DFT results

TiSi2O6 (amorphous), reaction Si-O + NH3 → Si-NH2 + H-O of one molecule with one Si-O bond, at one 1.64 Å bond chosen for a low-energy saddle point, where the Si under attack has 4 O neighbours and the leaving O has 1 Si and 1 Ti, its other bond lying at 140° to this one
functional: rev-vdW-DF2 on r2SCAN+rVV10 geometries
remark: not checked against measurements; a learned potential made the glass; other bonds change too; the search is unsure in glasses with a metal
insertion energy of the intact molecule from the gas phase to a site beside the bond in the empty glass: -1.09 eV

amorphous ZnSnO3, reaction Zn-O + NH3 → Zn-NH2 + H-O of one molecule with one Zn-O bond, at one 1.96 Å bond picked for a low product, with the attacked Zn bonded to 4 O, and the leaving O to 3 Zn and 1 Sn at angles of 98°, 109° and 148° to the bond
functional: rev-vdW-DF2 on r2SCAN+rVV10 geometries
remark: not checked against measurements; a learned potential made the glass; other bonds change too; the search is unsure in glasses with a metal; includes a lasting rearrangement of the glass
insertion energy of the intact molecule from the gas phase to a site beside the bond in the empty glass: 0.89 eV

organosilicate glass (SiCOH) with one methyl group to each Si (modelled as Si22C22O33H66), reaction Si-CH3 + CH3OH → Si-OCH3 + CH4 of one molecule with one Si-CH3 bond, at one 1.84 Å bond picked for a low transition state, with the attacked Si bonded to 3 O and 1 C, and the leaving C to 3 H and 1 Si at angles of 111°, 111° and 112° to the bond
functional: PBE0-D3(BJ) on r2SCAN+rVV10 geometries
remark: not checked against measurements; the glass is a bond-switching model
insertion energy of the intact molecule from the gas phase to a site beside the bond in the empty glass: -0.52 eV

amorphous Si:H at 10 at.% H concentration (cell composition H12Si108), reaction Si-H + CH3OH → Si-OCH3 + H2 of one molecule with one Si-H bond, at a 1.5 Å bond chosen as representative, where the Si under attack has one H neighbor at 1.50 Å and three Si at 2.33, 2.35 and 2.48 Å, and the leaving H is bound to 1 Si
functional: PBE0-D3(BJ) on r2SCAN+rVV10 geometries
remark: not checked against measurements; a learned potential made the glass; some cells of the glass have a lower form
insertion energy of the intact molecule from the gas phase to a site beside the bond in the empty glass: -0.24 eV

Si28B6P4O75 glass (a borophosphosilicate with Si, B and P in the atomic proportions 14:3:2), reaction Si-O + HBr → Si-Br + H-O of one molecule with one Si-O bond, at a typical Si–O–Si linkage of 142°, breaking bond 1.62 Å, target Si bonded to 4 O, leaving O to 2 Si
functional: rev-vdW-DF2 on r2SCAN+rVV10 geometries
remark: not checked against measurements; the glass is a bond-switching model
insertion energy of the intact molecule from the gas phase to a site beside the bond in the empty glass: -0.44 eV

amorphous hydrogenated silicon-rich nitride (SiN:H) with 13 atomic percent hydrogen (simulation cell Si52N56H16), reaction Si-Si + NH3 → Si-NH2 + H-Si of one molecule with one Si-Si bond, one selected 2.43 Å bond with a low TS, the attacked Si bonded to 3 N and 1 Si, the leaving Si bonded to 1 H, 2 N and 1 Si at 106°, 110° and 117° to the bond
functional: PBE0-D3(BJ) on r2SCAN+rVV10 geometries
remark: not checked against measurements; the glass is a bond-switching model
insertion energy of the intact molecule from the gas phase to a site beside the bond in the empty glass: -0.48 eV

low-density amorphous SiO2, reaction Si-O + H2 → Si-H + H-O of one molecule with one Si-O bond, one scissile bond of 1.62 Å selected for a low-lying transition state, with 4 O around the target Si and 2 Si around the leaving O, whose other bond is at 129° to it
functional: r2SCAN+rVV10
remark: not checked against measurements; the glass is a bond-switching model
insertion energy of the intact molecule from the gas phase to a site beside the bond in the empty glass: -0.09 eV

amorphous Si40O40N18C10H14 cell representing SiOCN with 11 at.% H, reaction Si-C + HCl → Si-Cl + H-C of one molecule with one Si-C bond, scission of one 1.98 Å bond chosen for its low-lying transition state, with 3 O and 1 C around the attacked silicon and 2 H and 2 Si around the leaving carbon, whose other bonds lie 101°, 102° and 140° from it
functional: PBE0-D3(BJ) on r2SCAN+rVV10 geometries
remark: not checked against measurements; the glass is a bond-switching model; includes a lasting rearrangement of the glass
insertion energy of the intact molecule from the gas phase to a site beside the bond in the empty glass: 0.12 eV

amorphous Ga2O3, reaction Ga-O + NH3 → Ga-NH2 + H-O of one molecule with one Ga-O bond, at one 1.88 Å bond picked as typical, with the attacked Ga bonded to 4 O, and the leaving O to 3 Ga at angles of 123° and 136° to the bond
functional: rev-vdW-DF2 on r2SCAN+rVV10 geometries
remark: not checked against measurements; a learned potential made the glass; other bonds change too; the search is unsure in glasses with a metal
insertion energy of the intact molecule from the gas phase to a site beside the bond in the empty glass: 0.83 eV

a-SiO2 (1 OH per 6 Si, Si36O75H6 supercell), reaction Si-O + HBr → Si-Br + H-O of one molecule with one Si-O bond, at a typical Si–O–Si linkage of 172°, breaking bond 1.59 Å, target Si bonded to 4 O, leaving O to 2 Si
functional: PBE0-D3(BJ) on r2SCAN+rVV10 geometries
remark: not checked against measurements; the glass is a bond-switching model
insertion energy of the intact molecule from the gas phase to a site beside the bond in the empty glass: 0.48 eV

methylated silica glass (SiCOH) with three Si atoms per methyl group (simulation cell Si30C10O55H30), reaction Si-CH3 + HBr → Si-Br + CH4 of one molecule with one Si-CH3 bond, a single typical 1.83 Å bond between the attacked Si (bound to 3 O, 1 C) and the leaving C (bound to 3 H, 1 Si, angles to the bond 110°, 111°, 111°)
functional: r2SCAN on r2SCAN+rVV10 geometries
remark: not checked against measurements; the glass is a bond-switching model
insertion energy of the intact molecule from the gas phase to a site beside the bond in the empty glass: 0.16 eV

HfSiO4 (amorphous), reaction Hf-O + H2S → Hf-SH + H-O of one molecule with one Hf-O bond, for one 1.97 Å Hf–O bond selected for low product energy, attacked Hf coordinated by 6 O, leaving O by 2 Hf, Hf–O–Hf angle 107°
functional: r2SCAN+rVV10
remark: not checked against measurements; a learned potential made the glass; other bonds change too; the search is unsure in glasses with a metal
insertion energy of the intact molecule from the gas phase to a site beside the bond in the empty glass: -1.07 eV

amorphous silicon oxycarbide with 9% C and no H (modelled as Si42C10O64), reaction Si-O + H2S → Si-SH + H-O of one molecule with one Si-O bond, at one 1.67 Å bond picked for a low transition state and for a low product, with the attacked Si bonded to 4 O, and the leaving O to 2 Si at an angle of 133° to the bond
functional: PBE0-D3(BJ) on r2SCAN+rVV10 geometries
remark: not checked against measurements; the glass is a bond-switching model
insertion energy of the intact molecule from the gas phase to a site beside the bond in the empty glass: -0.50 eV

GeSe2 (amorphous), reaction Se-Se + H2 → Se-H + H-Se of one molecule with one Se-Se bond, at one 2.41 Å bond picked for a low transition state, with the attacked Se bonded to 1 Ge and 1 Se, and the leaving Se to 1 Se and 1 Ge at an angle of 96° to the bond
functional: rev-vdW-DF2 on r2SCAN+rVV10 geometries
remark: not checked against measurements; a learned potential made the glass
insertion energy of the intact molecule from the gas phase to a site beside the bond in the empty glass: 0.15 eV

LaAlO3 (amorphous), reaction La-O + CH3OH → La-OCH3 + H-O of one molecule with one La-O bond, single representative site, r(La–O) = 2.64 Å, 7 O on the attacked La, 2 Al + 1 La on the leaving O, angles to the bond 92°/113°
functional: r2SCAN on r2SCAN+rVV10 geometries
remark: not checked against measurements; a learned potential made the glass; other bonds change too; the search is unsure in glasses with a metal
insertion energy of the intact molecule from the gas phase to a site beside the bond in the empty glass: 2.19 eV

CaMgSi2O6 (amorphous), reaction Ca-O + NH3 → Ca-NH2 + H-O of one molecule with one Ca-O bond, typical site, 2.36 Å Ca–O bond between the attacked Ca (bonded to 6 O) and the leaving O (bonded to 1 Si, 1 Mg and 1 Ca, at 104° and 129° to the bond)
functional: r2SCAN+rVV10
remark: not checked against measurements; a learned potential made the glass; other bonds change too; the search is unsure in glasses with a metal
insertion energy of the intact molecule from the gas phase to a site beside the bond in the empty glass: -0.49 eV